DFT results

1. CrZn3N4 [Pmn2_1, No. 31]: DFT-r2SCAN electronic permittivity 8.75, ionic permittivity 8.25, refractive index 2.96, birefringence 0.124, reflectance below the gap 0.245, electronic polarisability 15.5 Å³ per formula unit